DFT results

| compound | space group | case | functional | result |
|---|---|---|---|---|
| CuAl2O3(OH) | P21/m | scheme: MBD-FI, parts: layers | HSE06 without dispersion (on r2SCAN+D4's structures) | HSE06 exfoliation energy without dispersion correction 77.0 meV/Å^2 |
| MoTe2O7 | P-1 | - | r2SCAN+rVV10 | theoretical density 5.54 g/cm^3; energy above the convex hull of competing phases 15 meV atom⁻¹; cohesion energy 4.59 eV atom⁻¹ |